{"formula": "MoO2Br adsorbed on Si-terminated hexagonal MoSi2(10-11)", "xc": "r2SCAN+rVV10//rev-vdW-DF2", "remark": "the same calculation in rev-vdW-DF2 missed its lab check", "adsorption energy E_ads (negative = bound) [eV]": -5.17, "ΔEf [Mo(s), HBr(g), H2O(g), H2(g) reference] [eV]": -3.30}
{"formula": "Zr(NMe2)4 adsorbed on hydroxylated monoclinic HfO2(-111), with 2.3 terminal OH and 2.3 bridging OH per nm²", "case": "coverage 0.76 per nm², intact", "xc": "r2SCAN+rVV10 in VASP", "remark": "not checked against measurements; at best metastable, as a reacted form is lower in r2SCAN+rVV10", "adsorption energy (negative if bound) [eV]": -3.25}